Computed values

* LaIrAs2 [No. 166]: PBEsol c44 77.69 GPa, Voigt-Reuss-Hill Poisson ratio ν_VRH 0.280, longitudinal wave speed c_L in a polycrystal 4.619 km s⁻¹, aggregate shear-wave velocity V_S 2.552 km s⁻¹, Debye temperature (elastic) 312.0 K
* Cd5S4Se [I-4]: SevenNet-0+D3(BJ) (machine-learned potential) c44 16.30 GPa, Voigt-Reuss-Hill Poisson ratio ν_VRH 0.418, longitudinal wave speed c_L in a polycrystal 3.726 km s⁻¹, aggregate shear-wave velocity V_S 1.398 km s⁻¹, Debye temperature (elastic) 159.6 K
* Nb6WPd [No. 139]: MACE-MPA-0 (machine-learned potential) c44 36.93 GPa, Voigt-Reuss-Hill Poisson ratio ν_VRH 0.393, longitudinal wave speed c_L in a polycrystal 5.230 km s⁻¹, aggregate shear-wave velocity V_S 2.197 km s⁻¹, Debye temperature (elastic) 285.0 K
* Zr2FePtSb2 [No. 122]: MACE-MPA-0 (machine-learned potential) c44 59.71 GPa, Voigt-Reuss-Hill Poisson ratio ν_VRH 0.326, longitudinal wave speed c_L in a polycrystal 4.979 km s⁻¹, aggregate shear-wave velocity V_S 2.530 km s⁻¹, Debye temperature (elastic) 309.9 K